DFT results

Q: What does r²SCAN give for an O atom (bonded to 2 In, 1 Ga and 1 Zn; 3.19 Å from the defect) at an O vacancy holding two H (charge 0; as two H on metals; the missing O was bonded to 3 In and 1 Zn; nearest metals In at 2.1 Å, In at 2.3 Å, Zn at 2.3 Å, In at 2.4 Å and Zn at 2.9 Å) in glassy InGaZnO₄ (remark: such values missed their lab check; a learned potential made the glass; includes a lasting rearrangement of the glass)?
A: The C_Q(¹⁷O) is -2.74 MHz and the electric-field-gradient (EFG) asymmetry η is 0.62.